Computed values

crystal & symmetry & method & remark & top optical phonon [cm⁻¹] \\
\hline
RuFeIrSi & F$\bar{4}$3m, #216 & PET-OMat-S (machine-learned potential) & without LO-TO splitting & 265 \\
Ti$_{2}$WAl & P4/mmm, #123 & PET-MAD-S 1.6 (machine-learned potential) & without LO-TO splitting & 319 \\
Ta3MoN4 & P2/m & r²SCAN & without LO-TO splitting & 610 \\
LaCoPoO6 & P312 & PBEsol & without LO-TO splitting & 640 \\
BaCuAlSi2 & I-4m2 & PET-MAD-S 1.6 (machine-learned potential) & without LO-TO splitting & 345 \\
Ti$_{3}$IrRh$_{2}$ & P4/mmm, #123 & PBEsol & without LO-TO splitting & 282 \\
RhAuGa$_{3}$ & C2/m, #12 & PBEsol & without LO-TO splitting & 308 \\
CdSnAsSb & R3m, #160 & PBEsol & without LO-TO splitting & 220 \\
Ca3Mg2Al7 & C2/m & PBEsol & without LO-TO splitting & 352 \\
VIrCuGa & F-43m & PBEsol & without LO-TO splitting & 214 \\
La$_{3}$FeAu & C2/m, #12 & PBEsol & without LO-TO splitting & 261 \\
CsMgBi & P4/nmm, #129 & r²SCAN & without LO-TO splitting & 240 \\